HfZr7C3N5 in Cm by PBE => heat of formation -1.64 eV/atom
GeSiN₂O in Cm by PBEsol => heat of formation -1.22 eV/atom
SiCO₄ in C222₁ by MACE-MPA-0 (machine-learned potential) => heat of formation -1.96 eV/atom
ordered NaTa₀.₅Nb₀.₅O₃ in C2 by BLYP => heat of formation -2.74 eV/atom
Re2B in I4/mcm by PET-OMAD-S (machine-learned potential) => heat of formation -0.18 eV/atom
high quartz (silica) by LDA (remark: doubtful: it includes the strain energy of another functional's geometry) => heat of formation -3.03 eV/atom; vs measured: SiO2 (alpha, P3121): formation enthalpy = -910.94 kJ/mol (298 K)
Ge3AsP2, sheet by PBE => heat of formation -0.02 eV/atom
CoMnVSc in P4mm by AM05 (remark: doubtful: it includes the strain energy of another functional's geometry) => heat of formation -0.16 eV/atom
Sb2Te3 in R-3m by r2SCAN+rVV10 (remark: doubtful: it includes the strain energy of another functional's geometry) => heat of formation -0.12 eV/atom; vs measured: formation enthalpy = -56.5 kJ/mol (rhombohedral, 298 K)
HfZrSi2O8 in I-4 by MACE-MPA-0 (machine-learned potential) => heat of formation -3.24 eV/atom
AlNaK₂P₂ in Ibam by PBE => heat of formation -0.57 eV/atom
ordered Sn₀.₅Ge₀.₅ in P-6m2 by PET-OMAD-S (machine-learned potential) => heat of formation 0.03 eV/atom